Calculated properties

With r2SCAN+rVV10, we obtain for the silver indium bromide Ag$_{6}$InBr$_{12}$ in R$\bar{3}$ (remark: metallic, and in good metals electrons carry most of the heat) a K/μ of 3.33, a v$_{l}$ of 2.74 km/s, a transverse sound velocity of 1.27 km/s, a v$_{m}$ of 1.43 km/s, a Debye temperature of 141 K and a theoretical minimum κ$_{L}$ of 0.32 W/m·K.
With r²SCAN, we obtain for Na$_{3}$LiMo$_{2}$O$_{8}$·6H$_{2}$O in R3c a K/μ of 1.98, a v$_{l}$ of 4.58 km/s, a transverse sound velocity of 2.52 km/s, a v$_{m}$ of 2.80 km/s, a Debye temperature of 382 K and a theoretical minimum κ$_{L}$ of 1.1 W/m·K.
Calculations on the Y-Pd-Sn compound YPd$_{6}$Sn in P4/mmm with r²SCAN (remark: metallic, and in good metals electrons carry most of the heat) yield a K/μ of 2.52, a v$_{l}$ of 4.67 km/s, a transverse sound velocity of 2.38 km/s, a v$_{m}$ of 2.66 km/s, a Debye temperature of 311 K and a theoretical minimum κ$_{L}$ of 0.81 W/m·K.
With r2SCAN+U, we obtain for Ba$_{3}$La$_{7}$Cr$_{7}$Ti$_{3}$O$_{30}$ in P1 a K/μ of 1.86, a v$_{l}$ of 6.98 km/s, a transverse sound velocity of 3.91 km/s, a v$_{m}$ of 4.35 km/s, a Debye temperature of 565 K and a theoretical minimum κ$_{L}$ of 1.6 W/m·K.
Calculations on perovskite-type TbRh3B with r²SCAN (remark: metallic, and in good metals electrons carry most of the heat) yield a K/μ of 2.11, a v$_{l}$ of 5.41 km/s, a transverse sound velocity of 2.91 km/s, a v$_{m}$ of 3.25 km/s, a Debye temperature of 397 K and a theoretical minimum κ$_{L}$ of 1.0 W/m·K.
With r2SCAN+rVV10, we obtain for Nb$_{2}$WSe$_{4}$S$_{2}$ in R3m (remark: metallic, and in good metals electrons carry most of the heat) a K/μ of 1.72, a v$_{l}$ of 3.68 km/s, a transverse sound velocity of 2.11 km/s, a v$_{m}$ of 2.34 km/s, a Debye temperature of 253 K and a theoretical minimum κ$_{L}$ of 0.58 W/m·K.
With r²SCAN, we obtain for the hafnium palladium telluride HfPd$_{6}$Te in P4/mmm (remark: metallic, and in good metals electrons carry most of the heat) a K/μ of 3.25, a v$_{l}$ of 4.27 km/s, a transverse sound velocity of 1.99 km/s, a v$_{m}$ of 2.24 km/s, a Debye temperature of 263 K and a theoretical minimum κ$_{L}$ of 0.71 W/m·K.
With r²SCAN, we obtain for ZrCr3 in R-3m (remark: metallic, and in good metals electrons carry most of the heat) a K/μ of 1.49, a v$_{l}$ of 5.04 km/s, a transverse sound velocity of 3.00 km/s, a v$_{m}$ of 3.32 km/s, a Debye temperature of 390 K and a theoretical minimum κ$_{L}$ of 0.95 W/m·K.
Calculations on manganese(III) oxide in C2/c with r2SCAN+U yield a K/μ of 2.13, a v$_{l}$ of 7.19 km/s, a transverse sound velocity of 3.86 km/s, a v$_{m}$ of 4.31 km/s, a Debye temperature of 589 K and a theoretical minimum κ$_{L}$ of 1.7 W/m·K.
Calculations on cubic perovskite barium bismuthate with r²SCAN (remark: metallic, and in good metals electrons carry most of the heat) yield a K/μ of 1.88, a v$_{l}$ of 5.16 km/s, a transverse sound velocity of 2.87 km/s, a v$_{m}$ of 3.20 km/s, a Debye temperature of 373 K and a theoretical minimum κ$_{L}$ of 0.93 W/m·K.
With r2SCAN+U, we obtain for the barium titanium oxide BaTi$_{8}$O$_{16}$ in C2/c a K/μ of 3.12, a v$_{l}$ of 6.76 km/s, a transverse sound velocity of 3.20 km/s, a v$_{m}$ of 3.60 km/s, a Debye temperature of 465 K and a theoretical minimum κ$_{L}$ of 1.4 W/m·K.
Calculations on AgNiP$_{4}$O$_{12}$ in C2/c with r2SCAN+U yield a K/μ of 1.79, a v$_{l}$ of 5.27 km/s, a transverse sound velocity of 2.98 km/s, a v$_{m}$ of 3.32 km/s, a Debye temperature of 426 K and a theoretical minimum κ$_{L}$ of 1.2 W/m·K.